Simulation summary

## SrCd2Au2Al2 (R-3m, rhombohedral)
PBEsol results
electronic DOS in a window of about ±0.2 eV centered on the Fermi energy: 0.413 states/eV per atom

## ErLi2Au3 (P4/mmm)
r2SCAN results
remark: not the ground state
magnetization M: 0.4 μB/atom

## Mg2SiS4 (P-3m1, trigonal), -2% [11-20] uniaxial strain
r2SCAN results
calculated band gap: 2.8 eV

## copper(II) tantalate (Cmmm, orthorhombic)
r2SCAN results
V/N: 12 Å³ per atom

## Nb4Ir3Rh (Pmmm)
r2SCAN+rVV10 results
electronic DOS in a window of about ±0.2 eV centered on the Fermi energy: 0.774 states/eV per atom

## Cs2LiFeCl6 (Fm-3m, cubic)
TPSS results
remark: not the ground state; doubtful
hole effective mass (harmonic mean over directions): 1.224 m₀

## CrV2CN2 (Fmmm), -1% biaxial strain in the (001) plane
MACE-MPA-0 (machine-learned potential) results
strain energy E_s: 3.679 meV/atom
average of the two in-plane principal stresses (tension taken as positive): -7.053 GPa

## scheelite scandium vanadate
r2SCAN results
cell parameter a: 4.865 Å
unit cell dimension c: 10.63 Å
theoretical density: 4.221 g/cm^3
mean NN distance: 1.809 Å
experiment: ScVO4 (I41/amd): density 3600 kg/m³, or 3.6 g/cm³